Calculated properties

the coincidence interface of tetragonal WSi2(110) with Ta-terminated WC-type TaN(0001), matched at 4:9 surface cells, rotated by 0.2°, TaN strained by 3.1% and 2.3% by DFT-PBEsol (remark: not checked against measurements; an idealized interface) → work of separation for cleavage within the WSi2, with its interfacial layer left attached 4.38 J m⁻²